Computed values

When a supported W_4 cluster on a single layer of WSe$_{2}$ (lowest form found, unreacted with the surface) is calculated with HSE06+D3(BJ)//r2SCAN+rVV10 (remark: the same calculation in r2SCAN+rVV10 missed its lab check; the program warned about an electronic state), the energy released per atom on forming the adsorbed cluster from free gas-phase atoms (positive if exothermic) is 4.15 eV. When the encounter complex for gas-phase conversion of SiCl(CH3)3 and AlCl3 into SiCl2(CH3)2 and Al(CH3)Cl2 by ligand exchange (2S+1 = 1) is calculated with ωB97X-D3(BJ), the entropy with respect to the infinitely separated reactants (298 K, 1 bar) is -151.6 J/(mol K), the Cl–Al bond length (additional bond between the reactants) is 2.36 Å, the Mayer bond order of the additional Cl–Al bond between the two reactants is 0.55 and the Hirshfeld charge of the first reactant fragment is 0.31 e. We ran harmonic transition-state theory on optB88-vdW//rev-vdW-DF2 on H loss from adsorbed Mo(NH$_{2}$)(PF$_{3}$) to give Mo(NH)(PF$_{3}$)* and H* on β-Mo$_{2}$N(001) with Mo/N termination (remark: the same calculation in rev-vdW-DF2 missed its lab check on barriers) and found that its log10 of the forward rate coefficient in s⁻¹ at 200 °C is 2.2, its log10 of the forward rate coefficient in s⁻¹ at 300 °C is 4.1, its log10 of the forward rate coefficient in s⁻¹ at 400 °C is 5.4 and its log10 of the reverse rate constant in s⁻¹ at 300 °C, per site at unit coverages is 2.0. We ran r2SCAN on a Zn atom (bonded to 4 O; 2.36 Å from the defect) at interstitial H (charge +1; as a hydroxyl; nearest metals Zn at 2.4 Å, Zn at 2.5 Å, In at 2.6 Å, Ga at 2.9 Å and In at 3.0 Å) in amorphous InGaZnO4 (cooled at 3 K/ps) (remark: such values missed their lab check; a learned potential made the glass; includes a lasting rearrangement of the glass) and found that its C_Q (e²qQ/h) of ⁶⁷Zn is 24.8 MHz and its electric-field-gradient (EFG) asymmetry η is 0.65. When an extra Ru atom in organosilicate glass (SiCOH) with one methyl group to each Si (charge 0, mean over cells) is calculated with DD-PBE0 on r2SCAN geometries (remark: not checked against measurements; the glass is a bond-switching model; an electronic state is unsure; a saddle is unconfirmed; a lower path may be missing), the overall barrier to travel 10 Å from the most stable position is 3.30 eV. We ran rev-vdW-DF2 on the cyclo[CH$_{2}$CH$_{2}$CH$_{2}$CHCH$_{2}$CH$_{2}$CHCH] surface species on copper (111) and found that its shortest C-Cu distance (adsorbate C, surface Cu) is 2.08 Å and its longest intra-adsorbate C-C bond length is 1.54 Å. When the reaction Mo(PhEt)2 → C16H19Mo* + H* (by C-H scission; Mo(PhEt)2 = bis(ethylbenzene)molybdenum) at a full inhibitor layer of butanethiol (bound by BuSH → C4H9* + S* + ½ H2; 2.7 per nm²), less one molecule per cell, on clean (110) facet of W (1.48 nm² cell) is calculated with optB88-vdW//r2SCAN+rVV10 (remark: not checked against measurements; a structure isn't fully relaxed), the apparent barrier (transition state vs. separated reactants) is -0.88 eV, the transition-state energy difference between the inhibited and uninhibited surfaces (inhibited − uninhibited, each at its best site) is 2.01 eV and the ΔE$_{rxn}$ (separated reactants → adsorbed products) is -1.78 eV. We ran r2SCAN on an excess hydrogen atom in a-Ti$_{42}$Si$_{8}$N$_{50}$ (in one cell, at the highest saddle of the easiest endless path, with nearby atoms Ti 1.84, Ti 2.00, Ti 2.14 Å away, without zero-point energy) (remark: not checked against measurements; for H in metallic glasses such barriers are mostly above the measured ones; a learned potential made the glass) and found that its permeation activation energy (per atom, referenced to gas-phase H$_{2}$) is 1.21 eV and its diffusion activation energy E$_{D}$ is 1.99 eV. We ran ωB97M-V//PBE0-D3(BJ) on the gas-phase reaction TeMe(iPr) → TeMe + iPr (remark: spin-orbit coupling is treated only roughly) and found that its bond dissociation enthalpy at 298 K is 197.7 kJ/mol, its ΔG (298 K, 1 bar) is 146 kJ/mol, its ΔG (500 K, 1 bar) is 111 kJ/mol and its ΔG (700 K, 1 bar) is 76 kJ/mol. We ran PBEsol on r2SCAN+rVV10 geometries on BaZrO$_{3}$ in its perovskite form ((001) film at 0% biaxial strain, space group I4/mcm, pseudocubic axes a ≤ b) (remark: not checked against measurements; its symmetry isn't settled) and found that its mean Z*$_{aa}$(O) is -2.95 e, its mean Born charge of oxygen in the b direction is -2.95 e and its ⟨Z*$_{cc}$⟩ of O is -2.96 e. When gaseous ZnMe2(PMe3) (name: dimethyl(trimethylphosphine)zinc) is calculated with ωB97X-D3(BJ), the Zn–C distance (center to ligand) is 1.976 Å, the d(Zn–P) is 2.580 Å, the θ(C–Zn–C) is 157 °, the smallest angle subtended at zinc by its carbon and phosphorus neighbours is 98 ° and the largest angle subtended at Zn by C and P is 106 °. When the reaction Mo(N(CH3)2)4(g) + 2/3 Si3H8(g) → MoSi2(s) + 4 CH3NCH2(g) + 14/3 H2(g) is calculated with ωB97M-V with measured sublimation enthalpies and rev-vdW-DF2's formation energy of the solid (remark: this method missed its lab check), the heat of reaction at 298 K (ΔH) is -0.05 eV. We ran detailed balance with unit sticking on r2SCAN+rVV10//rev-vdW-DF2 on Si(CH3)3(OC(CH3)(CHC(CH3)(O))) adsorbed on Ni(111) (remark: the same calculation in rev-vdW-DF2 missed its lab check on binding energies) and found that its log10 of the rate constant for desorption in s⁻¹ at 200 °C is -5.5, its log10 of the rate constant for desorption in s⁻¹ at 300 °C is -0.9 and its log10 of the rate constant for desorption in s⁻¹ at 400 °C is 2.3. We ran rev-vdW-DF2 on a Cp adlayer on silicon-terminated NbSi$_{2}$(10$\bar{1}$2) (1.53 nm² cell) (remark: the surface itself rearranges) and found that its WF at 5.2 per nm² is 4.04 eV, its average net Bader charge on each adsorbate at 5.2 nm^-2 is -0.74 e, its WF at 5.9 per nm² is 3.95 eV and its average net Bader charge on each adsorbate at 5.9 nm^-2 is -0.85 e. We ran PBEsol on rescaled r2SCAN geometries on the bound Cl–vacancy pair, with the vacancy on the Ru site, in Ru$_{2}$Al$_{3}$ [I4/mmm, #139] (Cl next to 4 Ru and 5 Al, one Al atom moved from its own site to a site of Ru) (remark: not checked against measurements) and found that its interstitial Cl–vacancy binding energy without zero-point correction (positive = attractive) is 3.07 eV and its zero-point-corrected vacancy binding energy E$_{bind}$ of interstitial Cl (ZPE from r2SCAN, positive when binding is favorable) is 3.09 eV. When LaRhSi [P2$_{1}$3, #198] (r2SCAN structure) is calculated with HSE06, the areal ballistic conductance for transport normal to the (001) plane is 0.196 ×10¹⁵ S/m², the areal ballistic conductance for transport normal to the (110) plane is 0.198 ×10¹⁵ S/m² and the areal ballistic conductance for transport normal to the (111) plane is 0.203 ×10¹⁵ S/m².